| Crystal | Symmetry | System | Theory | Remark | Result |
|---|---|---|---|---|---|
| Pb4Se3Te | Imm2 | (100) surface, 12.4 Å film | DFT-LDA | doubtful: it includes the strain energy of another functional's geometry | surface energy 0.22 J/m² |
| ordered KInAs₀.₅P₀.₅ | P1̄ | - | BEEF-vdW | doubtful: it includes the strain energy of another functional's geometry | energy of mixing from KInP and KInAs in the C2/m structure 1.530 meV/atom |
| PuSb | Fm-3m | (001) surface, 9.2 Å film | HSEsol | doubtful: it includes the strain energy of another functional's geometry | surface energy 0.00 J/m² |
| Cr3Ta2NbC6 | P3m1 | Si substituting for C (site 5 of 6), 1 in 24 | PET-OMat-S (machine-learned potential) | - | substitution energy 0.58 eV |
| LaAgCu (001) surface | C2/m | 11.5 Å film | HSEsol | - | density of states within about 0.2 eV of the Fermi level 0.521 states/eV per atom |
| Hf₆Zr₂C₄N | C2/m | - | r2SCAN meta-GGA | - | volume 15.2 Å³ per atom |
| TaW₂Mo₈ | C2/m | - | HSE06 hybrid DFT | doubtful: it includes the strain energy of another functional's geometry | formation energy -0.06 eV per atom |
| LaYO₃ (lanthanum yttrium oxide) | P6/mmm | (101̄1) surface plane, 16.2 Å film | HSE06 hybrid DFT | - | electron affinity 1.33 eV |
| ordered In₀.₅Ga₀.₅S₀.₅Se₀.₅ | P2/m | Pb-for-In substitution (PbIn), 1 in 8 | DFT-LDA | doubtful: it includes the strain energy of another functional's geometry | substitution energy 0.94 eV |
| Ti₄C₃Bi (112̄0) surface | R3̄m | 4.7 Å film | r2SCAN+SOC | - | density of states within about 0.2 eV of the Fermi level 0.535 states/eV per atom |
| wolframite-type indium tantalate | - | Pt-for-In substitution (PtIn), 25% Pt | DFT (PBEsol) | - | net spin moment of the cell 1 μB; largest spin moment on one atom 0.500 μB |
| HfZrBi | I4mm | neutral Bi vacancy (VBi), 27-atom cell, from the pure elements | HSE06 hybrid DFT | doubtful: it includes the strain energy of another functional's geometry | formation energy 3.36 eV |
| Sc₄ZrPd₅ (101) surface | P4/mmm | 9.5 Å film | rev-vdW-DF2 | - | density of states within about 0.2 eV of the Fermi level 0.789 states/eV per atom |
| IrCo₁₁ | P6̄m2 | - | AM05 | - | density of states within about 0.4 eV of the Fermi level 1.053 states/eV per atom; spin polarisation near the Fermi level -36.21 %; largest spin moment on one atom 1.610 μB |
| Mg2Cd3S3Se2 | Imm2 | - | DFT-LDA | - | calculated widest gap near the Fermi level 1.086 eV; calculated gap between filled and empty levels 1.086 eV |
| MgCN₂ (magnesium cyanamide) | R3̄m | (101̄0) surface plane, 4.7 Å film | HISS | - | calculated band gap 1.43 eV |
| ScInAlN₃ | P3m1 | neutral N vacancy (VN) (next to 3 In and 1 Sc), 48-atom cell | DFT (PBEsol) | doubtful: the moment doesn't fit the electron count, so bands are partly filled on this k-mesh | net spin moment of the cell 0.778 μB; largest spin moment on one atom 0.070 μB |
| Cs₂Cd₂SPo₂ (010) surface | C2/m | 9.4 Å film | HISS | - | electron affinity 2.84 eV |
| Cu3FeS4 | I-42m | Bi substituting for Fe, 1 in 4 | DFT (PBEsol) | - | density of states within about 0.4 eV of the Fermi level 0.599 states/eV per atom; spin polarisation near the Fermi level 13.66 %; net spin moment of the cell 8.183 μB; largest spin moment on one atom 2.671 μB |
| TaW₂Mo | Imm2 | neutral W on the Mo site (WMo), 36-atom cell, from the pure elements | PET-OMAD-S (machine-learned potential) | - | formation energy 0.04 eV |
| ZrPt₄HgAu₃ | Fmm2 | - | DFT (PBEsol) | - | formation energy -0.28 eV per atom |
| wurtzite-stannite copper zinc silicon selenide | - | B substituting for Zn, 1 out of 4 | DFT (PBEsol) | - | substitution energy 2.89 eV |
| MgAuBiTe3 | P21/m | Cd substituting for Mg, 1 in 4 | PBEsol+D3(BJ) | - | density of states within about 0.4 eV of the Fermi level 0.234 states/eV per atom |
| LaNi₂GeSb (110) surface | P4/nmm | 6.4 Å film | DFT (PBEsol) | - | surface energy 1.36 J/m² |